Computed values

1. amorphous InGaZnO4 of low density (4.75 g/cm³), O atom (bonded to 1 Ga and 2 Zn at 1.84 to 2.00 Å), defect-free, quenched sample 1: LAK on r2SCAN geometries (remark: such values missed their lab check; a learned potential made the glass) quadrupole coupling C_Q of ¹⁷O 4.95 MHz
2. amorphous indium gallium zinc oxide with an atomic ratio of In:Ga:Zn = 2:1:1, O atom (bonded to 1 In, 1 Ga and 1 Zn; 3.49 Å from the defect) at interstitial H (charge -1; as a hydroxyl; nearest metals Ga at 2.3 Å, Ga at 2.4 Å, Zn at 2.6 Å, Zn at 2.6 Å and Zn at 2.6 Å): HSE06 on r2SCAN geometries (remark: such values missed their lab check; a learned potential made the glass; it may ionize in a larger cell; metals trap two of the electrons, and in HSE06 such forms are almost never as stable as charge +1) quadrupole coupling C_Q of ¹⁷O 4.66 MHz
3. amorphous In-Ga-Zn oxide (In:Ga:Zn = 2:1:2), O atom (bonded to 1 In and 2 Ga; to 1 In and 3 Ga without the defect; 3.56 Å from the defect) at interstitial H (charge +1; as a hydroxyl; nearest metals Zn at 2.4 Å, In at 2.5 Å, Ga at 2.5 Å, Ga at 2.5 Å and Zn at 2.6 Å): LAK on r2SCAN geometries (remark: such values missed their lab check; a learned potential made the glass; the sign means little, as η is near 1) quadrupole coupling C_Q of ¹⁷O -3.73 MHz
4. amorphous indium gallium zinc oxide with an atomic ratio of In:Ga:Zn = 1:1:2, O atom (bonded to 3 In and 1 Zn; 2.73 Å from the defect) at an O vacancy holding one H (charge -1; as H on metal; the missing O was bonded to 3 In and 1 Zn; nearest metals Zn at 1.9 Å, In at 2.2 Å, In at 2.6 Å, In at 3.1 Å and Zn at 3.7 Å): LAK on r2SCAN geometries (remark: such values missed their lab check; a learned potential made the glass; metals trap two of the electrons, and in HSE06 such forms are almost never as stable as charge +1; includes a lasting rearrangement of the glass) quadrupole coupling C_Q of ¹⁷O 4.10 MHz
5. amorphous In-Zn oxide (In:Zn = 2:1), O atom (bonded to 3 In and 1 Zn at 2.01 to 2.23 Å), defect-free, quenched sample 2: LAK on r2SCAN geometries (remark: such values missed their lab check; a learned potential made the glass) quadrupole coupling C_Q of ¹⁷O -2.04 MHz
6. amorphous In-Ga mixed oxide with a molar In-to-Ga ratio of 1:1, O atom (bonded to 3 Ga at 1.88 to 1.98 Å), pristine, quenched model 2: DFT-r2SCAN (remark: such values missed their lab check; a learned potential made the glass) quadrupole coupling C_Q of ¹⁷O 5.46 MHz, field-gradient asymmetry η 0.55
7. amorphous indium gallium zinc oxide with an atomic ratio of In:Ga:Zn = 3:1:2, O atom (bonded to 4 In at 2.08 to 2.63 Å), pristine, quenched model 6: LAK on r2SCAN geometries (remark: such values missed their lab check; a learned potential made the glass) quadrupole coupling C_Q of ¹⁷O -2.51 MHz
8. amorphous indium gallium zinc oxide with an atomic ratio of In:Ga:Zn = 1:1:4, O atom (bonded to 1 In and 3 Zn; 2.65 Å from the defect) at interstitial H (charge -1; as a hydroxyl; nearest metals Ga at 2.5 Å, Zn at 2.6 Å, Zn at 2.6 Å, In at 2.6 Å and Zn at 2.7 Å): DFT-r2SCAN (remark: such values missed their lab check; a learned potential made the glass; it may ionize in a larger cell; metals trap two of the electrons, and in HSE06 such forms are almost never as stable as charge +1) quadrupole coupling C_Q of ¹⁷O 1.96 MHz, field-gradient asymmetry η 0.02
9. amorphous In-Zn mixed oxide with a molar In-to-Zn ratio of 1:3, O atom (bonded to 2 In and 2 Zn; 2.81 Å from the defect) at an O vacancy holding two H (charge +2; as one H on metal and a hydroxyl; the missing O was bonded to 2 In and 2 Zn; nearest metals Zn at 1.8 Å, Zn at 2.3 Å, In at 2.5 Å, In at 2.6 Å and Zn at 2.8 Å): HSE06 on r2SCAN geometries (remark: such values missed their lab check; a learned potential made the glass; the sign means little, as η is near 1) quadrupole coupling C_Q of ¹⁷O -3.67 MHz
10. amorphous In-Zn oxide (In:Zn = 1:5), O atom (bonded to 1 In and 3 Zn; 3.61 Å from the defect) at an O vacancy holding two H (charge +2; as one H on metal and a hydroxyl; the missing O was bonded to 1 In and 3 Zn; nearest metals Zn at 1.9 Å, Zn at 2.2 Å, In at 2.3 Å, Zn at 2.8 Å and Zn at 3.1 Å): HSE06 on r2SCAN geometries (remark: such values missed their lab check; a learned potential made the glass; the sign means little, as η is near 1) quadrupole coupling C_Q of ¹⁷O 1.19 MHz
11. amorphous In-Ga-Zn oxide (In:Ga:Zn = 1:3:2), O atom (bonded to 1 In and 2 Ga; 3.97 Å from the defect) at interstitial H (charge +1; as a hydroxyl; nearest metals Ga at 2.4 Å, Zn at 2.6 Å, In at 2.6 Å, Ga at 2.7 Å and Zn at 2.9 Å): LAK on r2SCAN geometries (remark: such values missed their lab check; a learned potential made the glass) quadrupole coupling C_Q of ¹⁷O 4.32 MHz
12. amorphous indium gallium zinc oxide with an atomic ratio of In:Ga:Zn = 4:1:1, O atom (bonded to 3 In; 3.71 Å from the defect) at an O vacancy holding one H (charge -1; as H on metal; the missing O was bonded to 1 In and 2 Ga; nearest metals Zn at 1.7 Å, In at 1.8 Å, In at 2.3 Å, In at 2.4 Å and Ga at 3.5 Å): LAK on r2SCAN geometries (remark: such values missed their lab check; a learned potential made the glass; metals trap two of the electrons, and in HSE06 such forms are almost never as stable as charge +1) quadrupole coupling C_Q of ¹⁷O 4.99 MHz